DFT (PBEsol) run on tetragonal TiVO4 (I-4m2), biaxially strained by +2% in the (110) plane finished: lattice constant a = 3.742 Å, lattice constant c = 9.550 Å, density = 4.046 g/cm³, mean distance to the nearest neighbour = 1.916 Å, shortest distance from V to its first shell of neighbours = 1.908 Å, longest distance from V to its first shell of neighbours = 1.939 Å
DFT (PBE) run on hexagonal Ho5Co18Ni3B4 (P6/mmm) finished: lattice constant a = 4.965 Å, lattice constant c = 17.61 Å